Sr2In2O5 in Pnma | DFT-r2SCAN | E_f -2.4 eV/atom
lanthanum stannate (La2Sn2O7) in P-1, (001)-oriented surface | DFT-r2SCAN (remark: with the H2O split) | E_ads(H2O) on a metal or metalloid ion -2.02 eV
Al2GeS in P-4m2 | DFT-r2SCAN | crystal density 3.00 g/cm³ | energy of cohesion 3.98 eV/atom
delta′-strontium metasilicate in P21/c | r2SCAN+rVV10 | elongation of the Wulff shape 1.07 | flatness of the crystal's equilibrium form 1.023 | relative area of the most exposed facet family in the Wulff construction 28 % | mean surface energy of the equilibrium morphology 1.05 J/m2 | energy of formation of a 5 nm nanocrystal -3.182 eV/atom | ECS sphericity 0.92